DFT (r2SCAN) gives Fe3Cu (P63/mmc) a volume of 11.9 Å³/atom. hybrid DFT (HSE06) predicts that Pd3Al (P63/mmc) has a volume of 14.6 Å³/atom. DFT (r2SCAN) predicts that La$_3$N$_2$S (C2/m, no. 12) has a volume of 20.8 Å³/atom. DFT (r2SCAN) predicts that AlNi$_4$Ta$_2$Ge$_5$ (I4/mmm, no. 139) has a volume of 13.7 Å³/atom. hybrid DFT (HSE06) gives GaTiSi (Cmcm, no. 63) (-1.2% biaxial strain in the (001) plane) a volume of 14.6 Å³/atom. N12 gives In$_2$AgSc$_3$ (P4/mmm, no. 123) a volume of 21.1 Å³/atom. DFT-PBEsol gives ordered In$_{0.6}$Ga$_{0.4}$Sb (I-4m2, no. 119) a volume of 32.1 Å³/atom. MACE-MPA-0 (machine-learned potential) gives HfS$_2$ (Pca2$_1$, no. 29) a volume of 19.8 Å³/atom. hybrid DFT (HSE06) predicts that Cr$_3$Ta$_4$ (P6/mmm, no. 191) (+1.2% uniaxial strain along [0001]) has a volume of 15.3 Å³/atom. Stillinger-Weber (force field) predicts that Hg$_2$Cd$_4$S$_4$TeSe (P1, no. 1) (+4.5% biaxial strain in the (001) plane) has a volume of 28.3 Å³/atom. DFT (r2SCAN) gives Fe$_3$SnGe$_2$ (P6/mmm, no. 191) (-1.5% uniaxial strain along [11-20]) a volume of 15.6 Å³/atom. AM05 gives In$_3$BP$_3$Sb (Amm2, no. 38) a volume of 23.4 Å³/atom.